Computed values

Within GGA-PBEsol, the (010) surface of HfPdSi (Pnma) (3.9 Å film) is found to have a work function φ of 4.44 eV.
Within r2SCAN meta-GGA, monoclinic NiPdSi2 (001) (P2_1/m, #11) (11.7 Å film) is found to have a work function φ of 4.63 eV.
A (111) thin film of Ga3Lu (about 10 Å thick, with Al for the outermost Ga) was studied in GGA-PBE, where its work function φ equals 4.19 eV.
Within SCAN, an As-for-Se substitution (next to 2 Nb and 1 W) in a sheet of NbS2Se2W (under +1.6% of biaxial strain in its plane, 25% As) (remark: doubtful) is found to have a work function φ of 5.68 eV.